First-principles data

Calculations on CO2 adsorbed on Mo(321) precovered with 9.0 CO per nm² (1.11 nm² cell) with rev-vdW-DF2 (remark: the layer rearranges into a higher form than its reference, and a lower one may exist; the layer has a lower arrangement that the search missed; the search may have missed a lower arrangement of the layer) yield a shortest bond from adsorbate O to surface Mo of 2.11 Å, a shortest bond from adsorbate C to surface Mo of 2.13 Å and a longest O-C bond length within the adsorbate of 1.34 Å.